Simulation summary

PBEsol gives Fe10SiGe (space group #12) a bulk modulus of 224 GPa.
PBEsol gives CaZnGa2Al (space group #119) a bulk modulus of 67 GPa.
PBEsol gives Zn4Se3Te (space group #8) a bulk modulus of 60 GPa.
PBEsol predicts that VGeSi (space group #107) has a bulk modulus of 164 GPa.
MACE-MPA-0 (machine-learned potential) predicts that CdZn6Se7 (space group #160) has a bulk modulus of 54 GPa.
SevenNet-0 (machine-learned potential) predicts that NaZrAsO5 (space group #15) has a bulk modulus of 56 GPa.
PET-OMat-S+D3(BJ) (machine-learned potential) predicts that AuPSe4 (space group P-1) has a bulk modulus of 18 GPa.
PBEsol predicts that InGa2Se2 (space group #160) has a bulk modulus of 45 GPa.
PBEsol predicts that SrCa2Ni3Si6 (space group #12) has a bulk modulus of 90 GPa.
HSE06 predicts that LaPdGa3 (space group #107) has a bulk modulus of 88 GPa.
PBEsol predicts that ZrNbBi (space group #139) has a bulk modulus of 118 GPa.
HSE06 predicts that CaAg4P2 (space group #65) has a bulk modulus of 81 GPa.
PBEsol predicts that Na2MgSiSe4 (space group #121) has a bulk modulus of 30 GPa.
PBEsol predicts that LuBiV2O8 (space group #82) has a bulk modulus of 149 GPa.
PET-MAD-S 1.6+D3(BJ) (machine-learned potential) gives BaSrSn (space group F-43m) a bulk modulus of 22 GPa.
rVV10 predicts that Hf2S2SeTe (space group #156) has a bulk modulus of 34 GPa.
PBEsol gives Pb3CdSTe3 (space group R3m) a bulk modulus of 51 GPa.
HSE06 gives TiPtSi (space group #186) a bulk modulus of 179 GPa.
SevenNet-0 (machine-learned potential) predicts that PbRuTeO6 (space group #149) has a bulk modulus of 75 GPa.
PBEsol predicts that Ta2CrTiMn2 (space group #12) has a bulk modulus of 227 GPa.
PBEsol gives GaAlB2P4 (space group #8) a bulk modulus of 116 GPa.
MACE-MPA-0 (machine-learned potential) predicts that VCuPd2 (space group I-4m2) has a bulk modulus of 166 GPa.
PET-OMAD-S (machine-learned potential) gives BeCd3Se4 (space group #121) a bulk modulus of 57 GPa.
MACE-MPA-0 (machine-learned potential) predicts that Pt3Pd3Ge2Si (space group #38) has a bulk modulus of 189 GPa.
WC gives Ti2MoRu (space group Fm-3m) a bulk modulus of 209 GPa.
PET-OMat-S (machine-learned potential) predicts that MgCd2ZnTe4 (space group #38) has a bulk modulus of 36 GPa.
PBEsol gives SnGe5N8 (space group Pm) a bulk modulus of 144 GPa.
PBEsol predicts that NbNi3 (space group #69) has a bulk modulus of 234 GPa.
PET-OMAD-S (machine-learned potential) gives BeHg4Se5 (space group #82) a bulk modulus of 54 GPa.
PBEsol predicts that YAgAs (space group P63/mmc) has a bulk modulus of 87 GPa.
PET-OMat-S+D3(BJ) (machine-learned potential) gives AgMn2GaSe4 (space group #121) (remark: not the ground state) a bulk modulus of 56 GPa.
GFN1-xTB (tight binding) gives SnSi5 (space group #119) a bulk modulus of 81 GPa.